First-principles data

HSE06 run on baddeleyite-type hafnium(IV) oxide, fluorine–scandium defect pair (F_O–Sc_Hf), charge +1, spin 1/2, on the O site with 3 Hf at a mean 2.08 Å, about C1 symmetry, nucleus: O with 3 Hf at 2.04 to 2.19 Å, 2.69 Å from the atom with the most spin finished: principal component of A(¹⁷O) with the smallest absolute value = -0.40 MHz, ¹⁷O principal hyperfine coupling constant (middle by magnitude) = -0.88 MHz, ¹⁷O principal hyperfine coupling constant (largest in magnitude) = -34.0 MHz, core-polarization contribution to the ¹⁷O isotropic hyperfine coupling constant = 9.33 MHz